DFT results

Task: estimate the PBEsol result for nickel incorporated on the cadmium sublattice (Ni_Cd) in sphalerite-type CdTe (1 in 16) (remark: doubtful: the cell isn't fully relaxed).
Answer: substitution energy E_sub 1.54 eV

Task: estimate the PBEsol result for platinum incorporated on the nickel sublattice (Pt_Ni) in CuAl2-type Ta2Ni (1 in 8).
Answer: substitution energy E_sub -0.59 eV